Simulation summary

crystal & case & method & remark & distance from Zn to its nearest bonded O neighbour [Å] & longest Zn–O bond length [Å] & Zn–Cl(ads) bond length [Å] \\
\hline
pristine surface of amorphous InGaZnO₄ & surface Zn atom (bonded to 3 O, and to Cl of the adsorbate; 1.8 Å below the adsorbate-free surface's top heavy atom) beside intact adsorbed SiH2Cl2, surface concentration Γ = 0.86 nm⁻² & r2SCAN+rVV10 & one small patch, and a learned potential made the glass; at best metastable, as a reacted form is lower & 1.89 & 1.98 & 2.53 \\